r²SCAN run on Cu2Be3Te4 [P-43m] finished: total magnetic moment per atom = 0.00 μB/atom
PBE run on BaSn2 [P-3m1, No. 164] finished: mass density = 5.70 g cm⁻³, energy above the lowest-energy combination of other phases = -14 meV atom⁻¹, crystal binding energy relative to isolated atoms = 3.34 eV atom⁻¹, N(EF) = 0.06 per eV per atom
r²SCAN run on Hf4CoNi [I422, No. 97] finished: total magnetic moment per atom = 0.18 μB/atom
PBE run on LaSbAs [P4/nmm, No. 129] finished: heat of formation = -0.90 eV atom⁻¹
r²SCAN+rVV10 run on NaBO2 [R-3c, No. 167] finished: mass density = 2.60 g cm⁻³, energy above the lowest-energy combination of other phases = -26 meV atom⁻¹, crystal binding energy relative to isolated atoms = 5.75 eV atom⁻¹ [lab value: density = 2.464 g/cm³ (hexagonal)]
r²SCAN run on YCo3B [Pm-3m, No. 221], non-spin-polarized finished: B0 = 182 GPa
r²SCAN run on Eu3FeO6 [Cmc2_1, No. 36] (remark: the magnetic order is undecided) finished: total magnetic moment per atom = 1.30 μB/atom
r²SCAN+U run on Na4CuNi3O8 [C2/m] (remark: the magnetic order is undecided) finished: largest atom-resolved magnetic moment = 0.99 μB, spontaneous magnetization = 0.07 T, E(lowest non-FM order) − E(FM) = -3 meV per magnetic atom
r²SCAN run on Cs2KMoF6 [Fm-3m, No. 225] finished: transport spin polarization for the optimal current direction = 0.0 %, maximum altermagnetic spin splitting = 0.00 eV, average altermagnetic spin splitting = 0.000 eV
r²SCAN+D3 with independent particles and HSE06's gap, where absorption reaches 1 per μm run on NaSb4F13 [P1], gap: HSE06, wavelength: 589, thickness: 500 (remark: by direct transitions alone, 0.31 eV above the indirect gap) finished: threshold energy hν for an absorption coefficient of 1 per micron = 5.97 eV
HSE06 run on Cs2ZrF6 [P-3m1, No. 164] finished: theoretical min. direct gap = 9.27 eV, mass density = 4.23 g cm⁻³, energy above the lowest-energy combination of other phases = -40 meV atom⁻¹
r²SCAN run on BaThO3 [R-3c] finished: total magnetic moment per atom = 0.00 μB/atom
PBE run on Cs2PoO3 [P-3, No. 147] finished: atomic volume = 28.6 Å³/atom
r²SCAN+U+rVV10 run on NbVCl6 [R3, No. 146] finished: mass density = 3.16 g cm⁻³, energy above the lowest-energy combination of other phases = 31 meV atom⁻¹
DD-r²SCANH with spin-orbit coupling run on KLaO2 [R-3m, No. 166] finished: theoretical VBM–CBM gap = 6.44 eV
PBE run on Sc3SnB [Pm-3m] finished: modulus of rigidity = 69 GPa, E-modulus = 162 GPa